When the hydrogen–calcium complex (H_i–Ca_Al) in aluminium nitride (charge -1, spin 1/2, about Cs symmetry, nucleus: N with 4 Al at 1.88 to 1.92 Å, 2.16 Å from the atom with the most spin) is calculated with HSE06 (remark: this charge is never the stable one), the ¹⁴N Fermi contact hyperfine constant is 9.89 MHz, the dipolar hyperfine coupling T of ¹⁴N (A∥ = A_iso + 2T) is 2.75 MHz, the ¹⁴N quadrupole coupling constant e²qQ/h is -0.15 MHz, the electric field gradient asymmetry parameter is 0.23, the spin density integrated over the atom's Voronoi cell is 0.048 electrons and the net s-electron spin within the atom's projector augmented-wave sphere is 0.004 electrons.
When the fluorine–tin complex (F_i–Sn_Ga) in gallium mononitride (charge +1, spin 1/2, about C1 symmetry, nucleus: N with 3 Ga at 1.89 to 1.95 Å and 1 F at 2.16 Å, with the most spin) is calculated with DD-PBE0 on HSE06 geometries, the ¹⁴N Fermi contact hyperfine constant is 29.5 MHz, the dipolar hyperfine coupling T of ¹⁴N (A∥ = A_iso + 2T) is 38.5 MHz, the ¹⁴N quadrupole coupling constant e²qQ/h is 3.98 MHz and the spin density integrated over the atom's Voronoi cell is 0.793 electrons.
We ran DD-PBE0 on HSE06 geometries on the hydrogen–vacancy complex (H_i–V_N) in cubic boron nitride (charge +1, spin 1/2, about C3v symmetry, nucleus: N with 4 B at 1.54 to 1.56 Å, 2.21 Å from the atom with the most spin, mean of 3 alike) and found that its ¹⁴N Fermi contact hyperfine constant is 4.14 MHz, its dipolar hyperfine coupling T of ¹⁴N (A∥ = A_iso + 2T) is 0.97 MHz and its spin density integrated over the atom's Voronoi cell is 0.012 electrons.
We ran DD-PBE0 on HSE06 geometries on the nitrogen–carbon complex (N_O–C_N) in orthorhombic disilicon dinitride oxide (space group Cmc21) (charge -1, spin 1/2, about C1 symmetry, nucleus: N with 3 Si at 1.72 to 1.73 Å, 2.87 Å from the atom with the most spin) and found that its ¹⁴N Fermi contact hyperfine constant is 5.93 MHz, its dipolar hyperfine coupling T of ¹⁴N (A∥ = A_iso + 2T) is 1.11 MHz, its ¹⁴N quadrupole coupling constant e²qQ/h is -2.26 MHz and its spin density integrated over the atom's Voronoi cell is 0.020 electrons.